Simulation summary

Pt8Ag (P-31m, trigonal) was studied in EAM (force field), where its elastic constant C44 equals 58.04 GPa, its Poisson's ratio (Hill average) equals 0.392, its longitudinal speed of sound in a polycrystal equals 4.184 km/s, its transverse speed of sound in a polycrystal equals 1.764 km/s and its elastic Debye temperature equals 240.6 K.

Within HSE06, Cl substituting for S in β-HgS (F-43m) (1 in 16) (remark: doubtful: it includes the strain energy of another functional's geometry) is found to have a substitution energy of -0.16 eV.

Within r2SCAN, Ba4Sr2Ca3(001) surface (C2/m, monoclinic) (9.9 Å film) is found to have a calculated band gap of 0.00 eV.

Within HSE06, Ca4Sb2N (I4/mmm, tetragonal) is found to have a density of states within about 0.2 eV of the Fermi level of 0.405 states/eV per atom.

WPt2Ni2(001) surface (C2/m, monoclinic) (8.6 Å film) was studied in HSEsol, where its density of states within about 0.2 eV of the Fermi level equals 0.784 states/eV per atom.

La3Pt4Zn4 (Immm) was studied in vdW-DF-cx, where its density of states within about 0.4 eV of the Fermi level equals 0.511 states/eV per atom.

Fe substituting for Ge in Sr3Ga3Ge2TaO14 (P321) (1 in 4) was studied in HSE06 (remark: doubtful), where its calculated widest gap near the Fermi level equals 2.357 eV.

RhNi2Pt2 (C2/m, monoclinic) was studied in r2SCAN, where its spin polarisation near the Fermi level equals -37.83 % and its largest spin moment on one atom equals 0.925 μB.

CoPt2Cu2 (R3m) was studied in PBEsol+DMFT, where its largest lasting moment of a d shell in the paramagnet equals 1.748 μB and its largest instantaneous moment of a d shell equals 1.926 μB.

W2ReS3Se3 (Cm) was studied in HSE06+D3(BJ), where its density of states within about 0.2 eV of the Fermi level equals 0.261 states/eV per atom.

A neutral V_Al center in Hf2RhAl3 (R-3m, rhombohedral) (24-atom cell) was studied in TASK, where its density of states within about 0.4 eV of the Fermi level equals 0.621 states/eV per atom.

InSO3H (P-1, triclinic) was studied in MS2 (remark: doubtful: it includes the strain energy of another functional's geometry), where its formation energy equals -0.94 eV per atom.